DFT results

DFT-r2SCAN gives spinel magnesium chromite(331) a surface energy of 2.25 J/m2.
DFT-r2SCAN gives CuMg$_5$O$_{30}$Sn$_{11}$Ta(130) [#8] a surface energy of 0.89 J/m2.
DFT-r2SCAN predicts that the (100) surface of Cu2BeSnSe4 [I-4] has a surface energy of 0.65 J/m2.
DFT-r2SCAN predicts that AlLa$_4$O$_{20}$Ta$_4$TiTl(001) [#2] (remark: may be polar) has a surface energy of 0.46 J/m2.